Computed values

r2SCAN gives trigonal SrMg2Br6 [P-31m, no. 162] a V/N of 30.3 Å3/atom.